{"compound": "CaWON2", "space_group": "Pna21", "method": "DFT (r2SCAN)", "volumetric mass density [g/cc]": 7.31, "decomposition energy ΔEd (compound minus competing phases) [meV per atom]": -18, "cohesive energy Ec [eV atom⁻¹]": 6.08}
{"compound": "palmierite-type Ba₃(PO₄)₂", "method": "DFT (r2SCAN)", "volumetric mass density [g/cc]": 5.22, "decomposition energy ΔEd (compound minus competing phases) [meV per atom]": -144, "cohesive energy Ec [eV atom⁻¹]": 5.89, "observed": "density 5.25 g/cm³"}
{"compound": "NiWB₂O₇", "space_group": "P1", "method": "r²SCAN+U", "volumetric mass density [g/cc]": 6.11, "decomposition energy ΔEd (compound minus competing phases) [meV per atom]": 75}
{"compound": "Zr₂S₃Cl", "space_group": "R3̄m", "method": "DFT (r2SCAN)", "volumetric mass density [g/cc]": 3.72, "decomposition energy ΔEd (compound minus competing phases) [meV per atom]": 94, "cohesive energy Ec [eV atom⁻¹]": 5.39, "density of states at the Fermi level [per eV per atom]": 0.53}